Simulation summary

[HSE06+D3(BJ)] Ta2MoVS8 (space group Pmm2): near-Fermi-level density of states (DOS, window half-width ≈ 0.4 eV) = 0.177 states/eV per atom, spin polarisation of the electronic states near the Fermi level = 6.14 %, maximum local spin moment = 1.416 μB
[PET-OMat-S (machine-learned potential)] orthorhombic NiCuAl (space group Cmcm), +1.2% biaxial strain in the (010) plane (remark: without LO-TO splitting): maximum zone-center phonon frequency (no LO-TO splitting) = 326 cm-1
[MACE-MPA-0 (machine-learned potential)] Sr4AuGa (space group P4/mmm): second-order elastic constant C44 = 11.83 GPa, isotropic Poisson ratio (VRH) = 0.244, longitudinal wave velocity of the polycrystalline aggregate = 2.955 km/s, polycrystalline shear wave velocity = 1.720 km/s, Debye characteristic temperature from elastic data = 170.1 K
[DFT-PBEsol] orthorhombic Cs2MgIBr3 (space group Immm): average high-frequency dielectric constant = 3.158, directionally averaged long-wavelength refractive index = 1.777
[DFT-PBEsol] cubic BaSn3Te4 (space group Pm-3m): shear modulus (VRH average) = 20.90 GPa, Hill-averaged Young's modulus = 53.88 GPa, highest phonon frequency at q = 0 for the cell used in the calculation = 161.7 cm-1, isotropic Poisson ratio (VRH) = 0.289, longitudinal wave velocity of the polycrystalline aggregate = 3.397 km/s, polycrystalline shear wave velocity = 1.850 km/s
[DFT-r2SCAN] HfZrCoNi (space group Amm2): a-axis lattice constant = 4.059 Å, length of lattice vector b = 3.216 Å, lattice constant c = 9.806 Å, ρ = 10.05 g/cc, avg. NN distance r_NN = 2.635 Å
[DFT-PBEsol] ScInN2 (space group R-3m), at 5 GPa: volume = 11.6 Å3/atom
[DFT (LDA)] cubic VCo (space group Pm-3m): E_form = -0.06 eV/atom
[DFT-PBEsol] tetragonal AuNi2Si (space group I4/mcm): calculated band gap E_g = 0.00 eV
[DFT-PBEsol] tetragonal Mo5Ru3 (space group P4/mmm) (remark: without LO-TO splitting): maximum zone-center phonon frequency (no LO-TO splitting) = 237 cm-1
[AFQMC] CaS2 (space group I4/mcm): E_coh per atom = 4.223 eV/atom
[DFT-PBEsol] Ga5P3Sb2 (space group I-4m2): compression modulus = 69 GPa
[DFT-r2SCAN] tetragonal EuNiGe3 (space group I4mm): near-Fermi-level density of states (DOS, window half-width ≈ 0.2 eV) = 0.501 states/eV per atom, spin polarisation of the electronic states near the Fermi level = 37.14 %, maximum local spin moment = 6.801 μB
[DFT-r2SCAN] Cs2PbZnF6 (space group Fm-3m) (remark: without LO-TO splitting): maximum zone-center phonon frequency (no LO-TO splitting) = 455 cm-1
[HSE06+D3(BJ)] monoclinic TaOBr2I (space group C2/m): volume = 26.8 Å3/atom
[DFT-HSE06] hexagonal ZrO (space group P-62m), on the lattice of TiO: calculated band gap E_g = 0.00 eV